## AlNiRuMg [F-43m, #216]
HSE06 results
bulk modulus: 158 GPa

## Ga2ScYO4Se2 [I4mm, #107]
SevenNet-0 (machine-learned potential) results
bulk modulus: 87 GPa

## V2Nb2TaN5 [P3m1, #156]
PBEsol results
bulk modulus: 343 GPa

## NiPtO4 [P2/m, #10]
rVV10 results
bulk modulus: 81 GPa

## Ni3Cu3Pt2 [Fmmm, #69]
EAM (force field) results
bulk modulus: 190 GPa

## LaZnSi [P63/mmc]
HISS results
bulk modulus: 83 GPa

## Ag4SrP2 [R-3m, #166]
HSE06 results
bulk modulus: 69 GPa

## MgZr2Cu [P4mm]
PET-MAD-S 1.6 (machine-learned potential) results
bulk modulus: 66 GPa

## Al4Cu3Ru [P4/mmm, #123]
MACE-MPA-0 (machine-learned potential) results
bulk modulus: 141 GPa

## CaSr3K2Rb2Sb4 [Fmm2, #42]
PET-OMat-S (machine-learned potential) results
bulk modulus: 15 GPa

## CuK5O2Te [P4/mmm, #123]
PBEsol results
bulk modulus: 25 GPa

## Cs3F2Br [P-3m1, #164]
SevenNet-0+D3(BJ) (machine-learned potential) results
bulk modulus: 18 GPa

## PbH2CdO2Cl2 [P3m1, #156]
PBEsol results
bulk modulus: 44 GPa

## Y2AsTe [R3m, #160]
PBEsol results
bulk modulus: 74 GPa

## Ir3Mg [Cmmm]
HSE06 results
bulk modulus: 278 GPa

## LaSb2O4Br [P4/mmm, #123]
PBEsol results
bulk modulus: 73 GPa